Simulation summary

According to r2SCAN with HSE06 band edges, a titanium interstitial defect in ZrO2 [P4_2/nmc] (remark: a lower state may be missing) has a zero-phonon transition energy for hole capture by the q = +2 defect of 3.31 eV, a relaxation energy for hole capture in charge state +2 of 0.94 eV, a mean energy of the phonons coupled to hole capture by a centre of charge +2 of 62 meV, a lower bound on the Huang–Rhys factor S for hole capture in charge state +2 of 15.1, a crossing-point barrier for nonradiative multiphonon hole capture by the center in charge state +2 of 1.49 eV and a free-to-bound emission linewidth at 300 K (hole capture in charge state +2) of 0.62 eV.
According to optB88-vdW//rev-vdW-DF2, HCOO on Ni(111) (slab area 0.85 × 10⁻¹⁴ cm² per cell) (remark: not checked against measurements) has a mean formation energy per adsorbate at 8.3 per nm², referenced to H2O(g), CH4(g) and H2(g) of 1.20 eV and a mean formation energy per adsorbate at 9.4 per nm², referenced to H2O(g), CH4(g) and H2(g) of 1.41 eV.
At the B2GP-PLYP-D3(BJ)//ωB97X-D3(BJ) level, the ionizing collision of an electron with a free SiO molecule yielding Si + O⁺ + 2e (remark: not checked against measurements) shows an E_th (thermochemical, 0 K) of 21.75 eV.
At the r2SCAN ΔSCF level, Al on Si's site next to Se on Si's site in diamond cubic Si [Fd-3m] (charge +1, atom: Al with 3 Si at 2.40 to 2.41 Å and 1 Se at 2.57 Å, part of the defect) (remark: such values missed their lab check, which had only other elements; one k-point can split like atoms by about 0.3 eV) shows a ΔE_B(Al 2p) relative to Al_Si (q = -1) of 1.50 eV, an initial-state component of the Al 2p XPS chemical shift, referenced to aluminum substituting for silicon in the -1 charge state of 1.41 eV and an Al 2p XPS shift due to final-state effects (referenced to aluminum substituting for silicon in the -1 charge state) of 0.09 eV.
According to r²SCAN, an In atom (bonded to 4 O and 1 H; to 6 O without the defect; 2.01 Å from the defect) at an O vacancy holding one H (charge +1; as H on metal; the missing O was bonded to 1 In and 2 Ga; nearest metals Ga at 2.1 Å, Ga at 2.5 Å, In at 3.1 Å, Ga at 3.2 Å and Ga at 3.6 Å) in amorphous indium gallium oxide with an atomic In:Ga ratio of 2:1 (remark: not checked against measurements; a learned potential made the glass; without the cell's charged background, about 0.2 eV higher per unit of positive charge; with the core hole its sign may differ) has an In 1s binding energy shift without final-state effects, relative to the In average in the defect-free film of 0.34 eV and an In 1s binding energy shift without final-state effects, relative to the same atom in the absence of the defect of 0.44 eV.
According to r²SCAN, a Zn atom (bonded to 4 O; 3.75 Å from the defect) at an O vacancy (charge +2; the missing O was bonded to 1 In and 2 Zn; nearest metals In at 2.3 Å, Zn at 2.6 Å, Zn at 2.9 Å, Zn at 2.9 Å and Zn at 3.1 Å) in amorphous In-Ga-Zn oxide (In:Ga:Zn = 1:3:6) (remark: such values missed their lab check; a learned potential made the glass) has a ⁶⁷Zn quadrupolar coupling constant C_Q of 17.3 MHz and an asymmetry η_Q of the quadrupole coupling tensor of 0.60.
At the HSE06 on r2SCAN+rVV10 geometries level, a free-standing (110) film of 6 cation layers cut from tetragonal (P42/nmc) Hf0.5Zr0.5O2 (indexed on a 3.6 × 3.6 × 5.2 Å cell, Hf and Zr in alternate planes, in-plane lattice relaxed, with areas as cut, bare) (remark: not checked against measurements) shows a specific surface energy (mean of both faces) of 1.72 J/m², an energy above the bulk monoclinic (P21/c) polymorph of 593.0 meV per cation, a relative energy of the parent bulk polymorph, referenced to bulk monoclinic P21/c of 124.8 meV per cation and an absolute difference in E_vac between the top and bottom surfaces of 0.01 eV.
According to r2SCAN+rVV10, an inhibitor layer of 1-octanethiol (bound by OctSH + NH2* → C8H17S* + NH3) on amorphous Si3N4 film surface with NH2 and NH site densities of 4.3 and 4.3 nm⁻², respectively (1.16 nm² of surface per supercell) (remark: this method missed its lab check on layers' densities and losses; one patch of a glass that a learned potential made; the slab has a lower form; this layer may not form) has a saturation density of molecules, until sites are exhausted or further molecules bind over 0.6 eV more weakly than the first of 3.4 molecules per nm².
According to LAK + Landauer transport, the CsCl-type RuAl(110) / 11 atomic planes of N-terminated rock-salt TiN(111) / CsCl-type RuAl(110) junction (listed from the bottom up, matched at 6:10:6 surface cells, strained by up to 1.6%, each crystal's close-packed rows turned from the last one's by 19° then 19°) (remark: the same calculation in r2SCAN missed its lab check on sharp joins of pure metals; an idealized interface) has a resistance-area product of 2.64 fΩ m², an average probability of electron reflection of 78.3 % and a G/A (Landauer) of 0.2962 ×10¹⁵ S/m².
According to r2SCAN+rVV10, H2 adsorbed on a full inhibitor layer of acetic acid (bound by AcOH → C2H3O2* + ½ H2; 7.4 per nm²) on bare tungsten(110) (1.48 nm² of surface per supercell) has a shortest H_mol···H_surf contact of 2.70 Å and a Bader charge of the adsorbate of 0.00 e.
At the ωB97M(2)//PBE0-D3(BJ) level, the gas-phase reaction InMe2(NHtBu) → InMe2(NH2) + Me2C=CH2 (remark: not checked against measurements) shows an enthalpy of activation at 298 K (one step) of 274.3 kJ mol⁻¹.
According to DD-r2SCAN, a nitrogen interstitial defect in beta-Ga2O3 (μ_tot(q = +2) = 1 μB, μ_tot(q = +1) = 2 μB, q = +2 in a metastable atomic configuration) (remark: the host also self-traps holes; such barriers missed their lab check, and real ones can be far lower) has a Marcus hole-capture barrier, q = +1 of 0.00 eV.
According to r2SCAN+rVV10, the reaction 1/2 F2(g) → F(surface) on Ru(0001) precovered with 1/4 ML O in hcp hollow sites (2×2) after adsorption of 7.9 F atoms per nm² (periodic surface cell, 1.01 nm² in area) (remark: this method missed its lab check) has a mean energy change of the reaction on going from zero to this coverage of -3.14 eV and a mean differential reaction energy over the coverage step from 4.0 per nm² to this coverage of -3.11 eV.
At the PBEsol level, a single Mo adatom on Cu(111) with Zr in a quarter of its top layer (remark: not checked against measurements; the added element's arrangement is assumed) shows a hopping diffusion barrier E_hop along the lowest-barrier direction of 0.063 eV.
According to r²SCAN, an O atom (bonded to 1 Ga and 2 Zn; 3.64 Å from the defect) at an O vacancy (charge +2; the missing O was bonded to 2 In and 2 Zn; nearest metals Zn at 2.2 Å, In at 2.3 Å, In at 2.4 Å, Zn at 2.5 Å and Zn at 3.4 Å) in amorphous InGaZnO4 (remark: such values missed their lab check; a learned potential made the glass) has a ¹⁷O quadrupolar coupling constant C_Q of 5.07 MHz and an asymmetry η_Q of the quadrupole coupling tensor of 0.17.
According to ωB97M-V//ωB97X-D3(BJ), gaseous GeH2(tBu) (name: (tert-butyl)dihydridogermanium) has a ΔE_relax (cation, neutral geometry → cation geometry) of -0.83 eV and an energy of the relaxed anion relative to the anion at the neutral geometry of -0.61 eV.
At the transition-state theory on rev-vdW-DF2//r2SCAN+rVV10 level, the reaction C4H12NOSi* + H2 → C4H13NOSi + H* at a full inhibitor layer of bis(dimethylamino)dimethylsilane (bound by SiMe2(NMe2)2 + H* → SiC4H12N* + C2H7N; 1.8 per nm²) on amorphous Al2O3 with 7.2 OH per nm² (1.11 nm² cell, gas at 10 Pa) (remark: r2SCAN+rVV10 missed its lab check on layers' densities and losses; an unconfirmed saddle; one patch of a glass that a learned potential made; the slab has a lower form; with estimated vibrations) shows a log10 of the net rate per site in s⁻¹ at 150 °C, for this reaction in the absence of competing ones of -20.4, a log10 of the net rate per site in s⁻¹ at 250 °C, for this reaction in the absence of competing ones of -15.8, a log10 of the net rate per site in s⁻¹ at 350 °C, for this reaction in the absence of competing ones of -12.8 and a log10 of the net rate per site in s⁻¹ at 450 °C, for this reaction in the absence of competing ones of -10.5.
At the ωB97M-V/SMD//B3LYP-D4 level, Si–O bond cleavage by H2O in the hafnium silicate cluster Si(OH)3-OHf(OH)3 in aqueous solution (associative reaction in pure water with 3 more waters included explicitly) (remark: this method missed its lab check; includes the metal's uptake of water; the metal may hold too few waters; forms with a further bridge, which can be much lower, were left out) shows a reactant-complex free energy at 25 °C, referenced to the free reactants of -52.1 kJ mol⁻¹, a G(TS1) − G(separated reactants) for Si–O bond formation with H transfer at 25 °C of 22.8 kJ mol⁻¹, a G(adduct intermediate) − G(separated reactants) at 25 °C of -4.0 kJ mol⁻¹, a relative free energy of TS2 at 25 °C (Si-O cleavage, separated reactants taken as zero) of 7.6 kJ mol⁻¹ and a Gibbs energy ΔG of the post-reactive complex relative to the reactants at infinite separation (25 °C) of -23.9 kJ mol⁻¹.
At the r2SCAN+rVV10 level, the band of the symmetric C-H stretch of CH3 bonded to Si (3 modes per cell) at the reacting site after the step O-H* + SiMe3(NMe2) → O-SiMe3* + HNMe2 on SiO2 (amorphous, dried, strained and exposed Si sites, 1.4 free OH/nm²) (computational cell 1.5 nm² in area) (remark: not checked against measurements; one small patch, and a learned potential made the glass; the product may have lower forms) shows an infrared band strength per cell for out-of-plane polarisation of 5.9 km/mol.
At the ωB97M-V//ωB97X-D3(BJ) level, the gas-phase dissociation BH2(OMe)⁺ → BH2⁺ + OCH3 (remark: not checked against measurements) shows a dissociation energy at 0 K of 3.88 eV.
At the CCSD(T)//ωB97X-D3(BJ) level, the gas-phase formation of Zn(CH3O)Cl and HCl from ZnCl2 and CH3OH by protonolysis shows an enthalpy change of the reaction at 298 K of 90.5 kJ mol⁻¹.
At the r2SCAN+rVV10//rev-vdW-DF2 level, the reaction Ir(MeCp)(chd)* + O* → Ir(MeCp)* + cyclo[CH(O)CHCH2CH2CHCH]* on Ir(111) (chd: 1,3-cyclohexadiene) (remark: the same calculation in rev-vdW-DF2 missed its lab check; the path may rise further; only an estimate, as no saddle converged) shows an energy barrier measured from the isolated adsorbed reactants of 1.14 eV.
According to r²SCAN, fcc Rh Σ27 (1 -4 1)/(-11 -4 5) asymmetric grain boundary (θ = 35.4°) with interstitial O (146 sites prescreened with a machine-learned potential, this one at rank 1 from the most stable, 1.09 solute atoms per square nanometre) has a nearest-neighbor O-Rh distance (shortest) of 1.98 Å, a net Bader charge of the O solute atom of -0.88 e and an atomic volume of the O solute (Voronoi) of 12.3 Å³.
At the PBEsol + Boltzmann transport level, D022 Al3Nb(112) with a flat, clean surface (primitive surface cell) (remark: the same calculation in r2SCAN missed its lab check on pure metals) shows a 1 - p (0 for a specular surface) of 0.714, a (ρ_film − ρ_0)·t/2 for a thick film with two identical surfaces, averaged over current directions of 104.39 μΩ cm nm, a surface-scattering contribution to the resistivity–thickness product per surface, thick-film limit, current along [11-1] of 157.67 μΩ cm nm, a surface-scattering contribution to the resistivity–thickness product per surface, thick-film limit, current along [1-10] of 51.33 μΩ cm nm, an unrelaxed 1 − p, with p the Fuchs specularity parameter (0 for specular reflection) of 0.705 and a thickness-normalized surface resistivity contribution, Δρ·t per surface, thick film, hypothetical perfectly diffuse surface of 146.17 μΩ cm nm.
According to r2SCAN+rVV10, a free-standing (101) film of 6 cation layers cut from tetragonal (P42/nmc) HfO2 (indexed on a 3.6 × 3.6 × 5.2 Å cell, 1×2 cell, bare, doped with 2 Y for Hf and 1 O vacancy per 89 Å² cell, dopants in the second cation layer) (remark: not checked against measurements; the doped film is only metastable) has a ΔE_sol (host + bixbyite Y2O3 → doped host + monoclinic HfO2) of -0.756 eV per Y and a doping-induced change in the vacuum level difference (dopant-side surface minus opposite surface) of -0.37 eV.
At the HSE06 level, a Si dangling bond (backed by one Ge, one O and one Si) near the interface of HfO2/SiO2 on Si0.5Ge0.5(001) strained to Si (0.7 Å into the Si0.5Ge0.5 from interface 1, the upper (001) face of Si0.5Ge0.5 against SiO2, total charge 0, reaction: Si• + H2 → Si-H + H) (remark: one path at one site in one model; the released atom ends up bonded, not free; this method missed its lab check) shows an activation barrier in the forward direction of 0.90 eV, an E_a,rev of 0.72 eV and a ΔE = E_final − E_initial of 0.18 eV.
According to rev-vdW-DF2, bilayer PtSe2 in the antiparallel AbC CbA configuration (biaxial strain of -4%, stacking sequence read from the bottom up, capital letters denote anions) (remark: not checked against measurements; sensitive to the choice of valence shells) has a stacking energy with respect to AbC AcB of 91.96 meV per unit cell and a spacing of the atomic planes bounding the van der Waals gap of 3.762 Å.
At the HSE06 ΔSCF level, a Si atom (bonded to 4 O at 1.59 to 1.71 Å; 2.1 Å from the defect's centre; 1.6 Å into the amorphous SiO2 from the interface) at an O vacancy (charge +2; 0.3 Å into the amorphous HfO2 from the interface) in a stack of amorphous HfO2 on amorphous SiO2 (remark: atoms' shifts narrowly missed their lab check; one small model of the interface; includes a wider rearrangement of the stack; atoms move off their sites; the frozen core made Si's shifts 12% too large in test molecules) shows a Si 2p core-level shift with respect to the mean binding energy in the interior of a-SiO2 without the defect of 1.58 eV.
According to PBE0-D3(BJ)//ωB97X-D3(BJ), the gas-phase ligand exchange WH2Cp2 + Al(CH3)2Cl → WHCp2Cl + AlH(CH3)2 (remark: not checked against measurements) has an enthalpy change of the reaction at 298 K of 107.6 kJ mol⁻¹.
According to DD-r2SCAN, nitrogen substituting for oxygen in monoclinic HfO2 (O sublattice position coordinated by 3 Hf atoms, mean separation 2.08 Å, total spin magnetization 1 μB (charge state +2), 0 μB (charge state +1), metastable state of the +1 defect) (remark: it has rearranged away from the named sites; one charge is never the lowest (negative U); such values missed their lab check) has a free-to-bound emission linewidth at 0 K (electron capture in charge state +2) of 0.46 eV.
At the scalar-relativistic Hartree-Fock level, a neutral Fe atom interacting with a neutral Re atom in vacuum (lowest electronic state found, head-on collision, vs. center-of-mass energy) (remark: not checked against measurements; lacks spin-orbit coupling, which matters here) shows an apsis of the collision at 10 eV of 1.695 Å, an apsis of the collision at 30 eV of 1.338 Å and an apsis of the collision at 100 eV of 1.063 Å.
According to optB86b-vdW on r2SCAN geometries, Si on C's site in WC [P-6m2] (remark: not checked against measurements) has a Si impurity formation energy, referenced to bulk Si and diamond of 3.51 eV.